Rh$_2$In$_2$Sn (P$\bar{3}$m1, #164), biaxially strained by -3% in the (0001) plane
functional: HSEsol
mean atomic volume: 18 Å³ per atom